First-principles data

H3PO4-mediated Si–N bond cleavage in the Si(NHSiH3)3-NH2 cluster model of SiN_x in water, associative pathway, 3 additional explicit waters, etchant concentration 1 mol/L
functional: PBE0-D3(BJ)/SMD//B3LYP-D4
remark: this method missed its lab check
ΔGRC relative to isolated reactants (T = 25 °C): -11.8 kJ mol⁻¹
G_rel of the 1st TS (forming Si–O bond, 25 °C, zero at separated reactants): 18.8 kJ mol⁻¹
free energy of intermediate 1 (adduct) at 25 °C with respect to the separated reactants: -24.8 kJ mol⁻¹
Gibbs free energy of the second transition state (H transfer) relative to the separated reactants at 25 °C: -25.8 kJ mol⁻¹
ΔG of the second intermediate vs. separated reactants (adduct, 25 °C): -31.5 kJ mol⁻¹
ΔG(TS3, Si–N cleavage) vs. separated reactants at 25 °C: -6.3 kJ mol⁻¹